Calculated properties

Crystal & System & Theory & Remark & Surface energy [J/m²] \\
\hline
(100) surface of antipolar orthorhombic (Pbca) HfO2 & long axis a, with water at a chemical potential of -1.5 eV from a free molecule's energy at 0 K, lowest termination found & r2SCAN+rVV10 & this method missed its lab check & 1.74 \\
(110) surface of tetragonal (P42/nmc) Hf0.5Zr0.5O2 & indexed on the primitive cell, with water at a chemical potential of -1.0 eV from a free molecule's energy at 0 K, lowest termination found & r2SCAN+rVV10 & this method missed its lab check & 0.98 \\
(100) surface of tetragonal (P42/nmc) ZrO2 & indexed on the primitive cell, with water at a chemical potential of -1.0 eV from a free molecule's energy at 0 K, lowest termination found & r2SCAN+rVV10 & this method missed its lab check & 1.17 \\